DFT results

transition-state theory on r²SCAN+rVV10 (no better than guessing on published processes) run on disordered RuO2 layer on Ru(0001), with 3.8 OH per nm² (a model of ruthenium's native oxide) versus amorphous SiO2 with 4.1 OH per nm², initial uptake of tricarbonyl(trimethylenemethane)ruthenium after the inhibitor butanethiol (100 Pa; a layer with a one-molecule gap in each cell wherever it stays), gas-phase precursor at a pressure of 10 Pa (remark: this method missed its lab check on sticking probabilities; first steps on ideal surfaces, not a film's selectivity; one patch of a glass that a learned potential made; the limits are for a further step that takes 1 s or no time; the reference surface relaxed to a lower form; the slab has a lower form; this approach missed its lab check on selectivity; uptake on oxidised Ru is rough) finished: lower bound on log10 of the oxidized Ru:SiO2 uptake-rate ratio at 150 °C = -15.4, lower bound on log10 of the oxidized Ru:SiO2 uptake-rate ratio at 250 °C = -12.4, lower bound on log10 of the oxidized Ru:SiO2 uptake-rate ratio at 350 °C = -10.3, upper end of the estimated range of log10 of the oxidized Ru to SiO2 uptake rate ratio at 150 °C = -12.8, upper end of the estimated range of log10 of the oxidized Ru to SiO2 uptake rate ratio at 250 °C = -8.7, upper end of the estimated range of log10 of the oxidized Ru to SiO2 uptake rate ratio at 350 °C = -5.2